{"formula": "Pb2SnS3", "sg": "Immm", "case": "+0.5% biaxial strain in the (010) plane", "xc": "HSE", "calculated band gap [eV]": 0.41}
{"formula": "P2Te", "sg": "P21/m", "case": "on the lattice of P2Se", "xc": "HSE06+D3(BJ)", "calculated band gap [eV]": 0.00}
{"formula": "BaPbF₄", "sg": "P4/mmm, #123", "xc": "N12-SX", "calculated band gap [eV]": 5.48}
{"formula": "MgCd₂ZnSO₃", "sg": "Pm, #6", "case": "uniaxial [010] strain of +0.8%", "xc": "HSE12s", "calculated band gap [eV]": 1.95}